Calculated properties

In2GaP3 (space group P3m1), +2% biaxial strain in the (0001) plane, other dimensions held | DFT (PBE) | strain energy: 8.397 meV per atom | average in-plane normal stress (+ tensile, − compressive): 2.801 GPa
YScGaN3 (space group P3m1) | DFT-LDA | conduction-band effective mass: 0.35 m₀
Al3AsSb2 (space group Imm2) | DFT (PBE) (remark: without LO-TO splitting) | highest optical phonon frequency at Γ: 332 1/cm
BaSb2O6 (space group P-31m), biaxial ε∥ = -2.4%, (11-20) plane | DFT (PBEsol) | strain energy: 8.701 meV per atom | average in-plane normal stress (+ tensile, − compressive): -3.494 GPa
YIn2GaO6 (space group R3) | MACE-MPA-0 (machine-learned potential) | Voigt–Reuss–Hill shear modulus: 62.19 GPa | aggregate Young's modulus Y (VRH): 164.7 GPa | elastic stiffness constant C11: 266.4 GPa | elastic stiffness constant C12: 135.6 GPa | elastic stiffness constant C13: 102.0 GPa | elastic stiffness constant C33: 209.6 GPa
BaSrTi2O6 (space group Pm), -1.6% biaxial strain in the (100) plane | rigid-ion Morse (force field) (remark: doubtful) | strain energy: 4.682 meV per atom | average in-plane normal stress (+ tensile, − compressive): -3.926 GPa
CoFe (space group R-3m) | r2SCAN meta-GGA (remark: doubtful: it includes the strain energy of another functional's geometry) | ΔE relative to P2/c: 127.5 meV per atom
CsPbBr2Cl (space group P4/mmm), -0.8% biaxial strain in the (100) plane | DFT (PBEsol) | average volume per atom: 38.4 A^3/atom